DFT-r2SCAN gives BaBe2H6 (space group C2/c) a 5p-projected electron count per Ba site in the occupied bands of 6.0, a band center ε_5p − E_VBM of occupied Ba states of -11.72 eV, a 1s-projected electron count per H site in the occupied bands of 1.2 and a band center ε_1s − E_VBM of occupied H states of -2.52 eV. DFT-r2SCAN gives LaYPd4Sn2 (space group P-6m2) a 5d-projected electron count per La site in the occupied bands of 2.0, a barycentre of the filled part of the La 5d band referenced to the Fermi energy of -2.45 eV, a 4f-projected electron count per La site in the occupied bands of 0.2, a barycentre of the filled part of the La 4f band referenced to the Fermi energy of -2.26 eV, a 4d-projected electron count per Y site in the occupied bands of 1.9 and a barycentre of the filled part of the Y 4d band referenced to the Fermi energy of -2.63 eV. r2SCAN+U gives Cs2NaCoO4 (space group P21/m) a 5p-projected electron count per Cs site in the occupied bands of 5.9, a band center ε_5p − E_VBM of occupied Cs states of -7.70 eV, a 3d-projected electron count per Co site in the occupied bands of 6.8, a band center ε_3d − E_VBM of occupied Co states of -4.21 eV, a 2p-projected electron count per O site in the occupied bands of 5.0 and a band center ε_2p − E_VBM of occupied O states of -2.55 eV. r2SCAN+U gives Cs2Cu2IrO6 (space group R-3m) a 2p-projected electron count per O site in the occupied bands of 5.0 and a barycentre of the filled part of the O 2p band referenced to the Fermi energy of -3.41 eV.